Calculated properties

Within r2SCAN meta-GGA, Ta10Ga6N in P-31m is found to have an average vibrational frequency of the tantalum atoms of 137 cm⁻¹, an average vibrational frequency of the gallium atoms of 210 cm⁻¹ and an average vibrational frequency of the nitrogen atoms of 471 cm⁻¹.

Gd2Si2O7 in P21/c was studied in r2SCAN meta-GGA, where its average vibrational frequency of the gadolinium atoms equals 129 cm⁻¹, its average vibrational frequency of the silicon atoms equals 594 cm⁻¹ and its average vibrational frequency of the oxygen atoms equals 491 cm⁻¹.

Sr2Re6S11 in R-3c was studied in r2SCAN meta-GGA, where its average vibrational frequency of the strontium atoms equals 84 cm⁻¹, its average vibrational frequency of the rhenium atoms equals 198 cm⁻¹ and its average vibrational frequency of the sulfur atoms equals 281 cm⁻¹.

Within r2SCAN meta-GGA, In2AlN3 in Cmc21 is found to have an average vibrational frequency of the indium atoms of 162 cm⁻¹, an average vibrational frequency of the aluminum atoms of 421 cm⁻¹ and an average vibrational frequency of the nitrogen atoms of 546 cm⁻¹.